First-principles data

Formula & Symmetry & Case & Theory & Remark & Total magnetic moment per atom [Bohr magnetons per atom] \\
\hline
Co2Ni3Cu3 & P4mm & - & PBEsol & doubtful & 0.58 \\
ReMo3S8 & P-6m2 & under biaxial strain of +2% in the (0001) plane & PBE+D3(BJ) & - & 0.04 \\
Pd5PtMn2 & P4/mmm & - & rSCAN & - & 1.23 \\
NiPt2Fe & P4/mmm & 4.5 GPa & PBE & - & 1.18 \\
Sn2Au2CuMn3 & Amm2 & under uniaxial strain of +2% in the [100] direction, other dimensions fixed & vdW-DF-C09 & - & 1.23 \\
TaFeSr2O6 & P4/mmm & +1% [100] uniaxial strain & PBEsol & - & 0.36 \\
GaFeCd4O7 & P63/mmc & - & PBE+U & - & 0.38 \\
MoMnBa2O6 & Fm-3m & - & HSE06 & - & 0.50 \\
IrCo & R-3m & -2.25% biaxial strain in the (0001) plane, other dimensions held & PBE & not the ground state & 0.77 \\
FeTiBi2O6 & Amm2 & - & rVV10+U & - & 0.40 \\
Co4FeAgO8 & R3m & - & r²SCAN & - & 0.07 \\
Cr2SbTe & P-6m2 & under biaxial strain of -1.2% in the (0001) plane & PBEsol & - & 1.51 \\